DFT results

With DFT (PBEsol), we obtain for Co6BPb2 (space group P-62m) a V/N of 13.0 Å³ per atom.

Calculations on LiCaCl3 (space group Cmc2_1) with r²SCAN+D3(BJ) yield a V/N of 21.9 Å³ per atom.

With PET-MAD-S 1.6+D3(BJ) (machine-learned potential), we obtain for α-N (space group Pa-3) a V/N of 21.6 Å³ per atom.

With SevenNet-0 (machine-learned potential), we obtain for Pt2Ag (space group Cmcm) a V/N of 16.4 Å³ per atom.

Calculations on Mg2LaTaO6 (space group R-3) with r2SCAN meta-GGA yield a V/N of 12.8 Å³ per atom.

Calculations on Zr2Au2C (space group R-3m) with vdW-DF-cx yield a V/N of 17.1 Å³ per atom.

Calculations on Ti3PtSi4 (space group Pm) (-1.5% strain applied along the [001] axis) with DFT (PBEsol) yield a V/N of 14.4 Å³ per atom.

With EAM (force field), we obtain for Co2PtNi (space group P4/mmm) (-2.4% biaxial strain in the (001) plane) a V/N of 11.5 Å³ per atom.